Within mBEEF, Sb at the Mg position in rocksaline MgMoN₂ (1 in 8) (remark: doubtful: it includes the strain energy of another functional's geometry) is found to have a ΔE_sub of 7.7 eV.
Within r²SCAN+D3(BJ)-ATM, Pd at the Ge position (site 1 of 2) in ZrTiGe₂O₈ [P2, #3] (1 in 4) is found to have a ΔE_sub of 4.5 eV.